| Compound | Case | Functional | Remark | Result |
|---|---|---|---|---|
| amorphous SiO2 with one OH group to six Si (modelled as Si36O75H6) | reaction Si-O + H2O → Si-OH + H-O of one molecule with one Si-O bond, mean over 3 typical bonds | r2SCAN on r2SCAN+rVV10 geometries | the same calculation in r2SCAN+rVV10 missed its lab check on reaction energies; the glass is a bond-switching model | ΔE<sub>rxn</sub> (vs. free molecule + empty glass, negative = favourable) 0.31 eV |
| gaseous AlCl(NCO) | name: chloro(isocyanato)aluminium | ωB97M-V without VV10//ωB97X-D3(BJ) | not checked against measurements | mean static electronic polarizability volume α′ 10.2 Å^3 |